Compound, Method, Remark, Nearest-neighbour Cu–S distance in charge state -1 [Å], "Atomic charge of Cu by Bader partitioning, total charge -1 [e]", Nearest-neighbour Cu–S distance in charge state -2 [Å], "Atomic charge of Cu by Bader partitioning, total charge -2 [e]"
Cu on Mo's site in free-standing monolayer 2H-MoS2, DFT-HSE06, "such sites, shapes and spins missed their lab check", 2.30, 0.67, 2.30, 0.69